Compound  Space group  Theory  Remark  Mixing energy relative to Bi2WO6 and Bi2MoO6 in the C2/m structure [meV per atom]
bismuth molybdenum tungsten oxide Bi4MoWO12  No. 8  r2SCAN  doubtful: the cell and its end members may not have kept one structure  -0.252